First-principles data

Q: What does rev-vdW-DF2 give for CHOH adsorbed on Ru(10-15) precovered with 1.2 dmbd per nm² (1.69 nm² cell, dmbd: 2,3-dimethylbutadiene)?
A: The Bader charge on the adsorbate (net) is -0.31 e, the adsorbate-induced work function change is 0.08 eV and the highest harmonic wavenumber of the adsorbate is 3304 1/cm.

Task: estimate the r2SCAN meta-GGA result for Si on Hf's site in HfZrO4 in Pc (net spin 1 μB at charge +1 and 0 μB at charge 0) (remark: it has rearranged away from the named sites; such energies were too low in their lab check).
Answer: Eem for electron capture at q = +1 (vertical, if radiative) 2.69 eV

Q: What does GGA-PBEsol give for an Al atom replacing Si at the coincident-lattice interface between tetragonal MoSi2(110) and the Si-terminated (111) face of 3C-SiC (areal solute density 1/0.71 nm⁻², commensurate 4:9 surface cells, θ = 0.1°, ε(SiC) = -2%, -2.3%) (remark: the same calculation in r2SCAN missed its lab check; an idealized interface, with no sites tried inside the SiC)?
A: The Rice-Wang change in cleavage work per impurity atom (negative when embrittling), impurity left on the MoSi2 side of the cleaved interface is -0.18 eV.

Q: What does HISS give for an Au substitutional paired with the Li interstitial (Au(Si)–Li(i)) in Si (total magnetic moment 2 μB for q = 0 and 1 μB for q = -1) (remark: the spin is unsure; such values missed their lab check)?
A: The free-to-bound emission linewidth at 0 K (hole capture in charge state -1) is 0.11 eV.

Q: What does PBE0-D3(BJ)//ωB97X-D3(BJ) give for the reactant complex of the gas-phase ligand exchange RhCl3 + BBr3 → RhBrCl2 + BBr2Cl (singlet) (remark: not checked against measurements; a ground state's spin is unsure)?
A: The enthalpy minus the summed enthalpies of the isolated reactants, all at 298 K is -67.4 kJ/mol.

Task: estimate the DD-PBE0 on HSE06 geometries result for Al on Hf's site next to Si on Hf's site in HfO2 in Pca21 (charge 0, spin 1/2, about C1 symmetry, nucleus: Al with 5 O at 1.86 to 1.95 Å, part of the defect, 1.95 Å from the atom with the most spin) (remark: a lower, rearranged state exists; the electron may be partly the host's own).
Answer: quadrupole coupling constant CQ(²⁷Al) -4.43 MHz and net spin within the atom's Voronoi cell -0.009 electrons

Q: What does RPBE//rev-vdW-DF2 give for CH2C(O)CHCO on the (100) surface of rhodium (remark: the same calculation in rev-vdW-DF2 missed its lab check)?
A: The ΔEf (vs. CH4(g), H2O(g), H2(g)) is 5.76 eV.

Task: estimate the optB88-vdW//rev-vdW-DF2 result for surface-bound CH3C(CH2)NH2 on aluminum-terminated NiAl(100) (remark: the same calculation in rev-vdW-DF2 missed its lab check on binding energies).
Answer: adsorption free energy in the harmonic approximation at 200 °C and 10 Pa -1.21 eV, adsorption free energy in the harmonic approximation at 300 °C and 10 Pa -0.92 eV and adsorption free energy in the harmonic approximation at 400 °C and 10 Pa -0.62 eV

Task: estimate the LAK ΔSCF on r2SCAN geometries result for the O atom (of those within 4 Å) whose 1s level changes most at an O vacancy holding one H (charge -1; with two electrons trapped on metals) in amorphous mixed oxide of indium, gallium and zinc in the atomic proportions 5:1:3 (remark: not checked against measurements; a learned potential made the glass; most sites may ionize in a larger cell; most sites are probably less stable than at charge +1).
Answer: 1-sigma scatter of the oxygen 1s core-electron binding energy shift (ΔCEBE) across 18 sites 0.43 eV

Q: What does one-shot HSE06 on r2SCAN+rVV10 orbitals and geometries give for an unsupported (110) slab of rutile GeO2 (space group P42/mnm) containing 4 cation layers (each face: 1 O sites substituted by 2 Cl per site, 2×1 cell, 36 Å²) (remark: not checked against measurements; the k-mesh can miss a band edge)?
A: The average ionization potential of the two surfaces is 8.86 eV, the Eea averaged over the two sides is 5.43 eV and the calculated energy gap (counting any surface states) is 3.4 eV.

Task: estimate the r2SCAN+rVV10 result for a bilayer of GaSe-type GaInSe2 (Se-Ga-In-Se from the bottom) sliding from AbbA BccB to AbbA CaaC stacking (bottom-up stacking notation, uppercase anions) (remark: not checked against measurements).
Answer: sliding barrier (out of AbbA CaaC stacking) 14.16 meV per unit cell

Q: What does optB88-vdW//rev-vdW-DF2 give for SiCl4 adsorption on CoSi(100) terminated by both Co and Si, bearing 1.9 preadsorbed ethylcyclopentadienyl ligands per nm² (slab cell with a surface area of 1.56 nm²) (remark: the same calculation in rev-vdW-DF2 missed its lab check on clean surfaces)?
A: The energy of adsorption (negative = exothermic) is -0.71 eV.

Q: What does HSE06 hybrid DFT give for a substitutional Ga impurity at the Si site paired with a C monovacancy (GaSi–VC) in 4H-SiC in P6_3mc, #186 (4H polytype, charge 0, spin 1/2, on the hexagonal site of Si and the quasi-cubic site of C, about Cs symmetry, nucleus: Si with 4 C at 1.88 to 1.89 Å, 3.03 Å from the atom with the most spin, mean of 2 alike) (remark: the isotropic part lacks core polarization)?
A: The ²⁹Si principal hyperfine coupling constant (smallest in magnitude) is -20.8 MHz, the ²⁹Si hyperfine parameter A2 (principal values ordered by magnitude) is -21.0 MHz and the ²⁹Si principal hyperfine coupling constant of largest magnitude is -29.4 MHz.

Task: estimate the r2SCAN meta-GGA result for an O vacancy with added NH near the interface of HfO2/SiO2 on Si(001) (model 2) (top interface SiO2/Si(001), no. 1, 0.0 Å on the Si side) (remark: one site in one model; not checked against measurements).
Answer: binding energy (positive if bound) relative to a free NH radical, charge 0 before and after 5.65 eV, energy released on binding a free NH radical, EF at the VBM of Si 5.65 eV, binding energy (positive if bound) relative to a free NH radical, Fermi level at mid-gap of Si 5.65 eV and NH binding energy vs. the free radical, positive when bound, EF at the Si CBM 5.65 eV

Q: What does one-shot HSE06 on r2SCAN+rVV10 orbitals and geometries give for a slab model of the monoclinic Hf0.5Zr0.5O2 (001) surface (P21/c, free-standing, 6 cation layers) (Hf and Zr on alternating planes, 2×1 lateral cell, bare faces, 2 La_Hf + 1 V_O in each 53 Å² cell, dopants in the outermost cation plane of the face that had the lower vacuum level prior to doping) (remark: not checked against measurements; includes a lasting rearrangement of the host; the k-mesh can miss a band edge)?
A: The surface ionization energy, face with the higher undoped-film vacuum level is 8.86 eV, the ionization energy of the face with the lower pre-doping vacuum level is 6.73 eV, the electron affinity at the face with the higher vacuum level before doping is 3.39 eV, the electron affinity at the face with the lower pre-doping vacuum level is 1.26 eV and the calculated energy gap (counting any surface states) is 5.5 eV.

Q: What does r2SCAN meta-GGA give for an O atom (bonded to 4 In at 2.18 to 2.25 Å) in amorphous ternary oxide containing indium and zinc in a mole ratio of 1 to 2 (sample 5, generated by quenching, no defect introduced) (remark: such values missed their lab check; a learned potential made the glass)?
A: The ¹⁷O QCC (C_Q) is 1.88 MHz and the electric-field-gradient (EFG) asymmetry η is 0.36.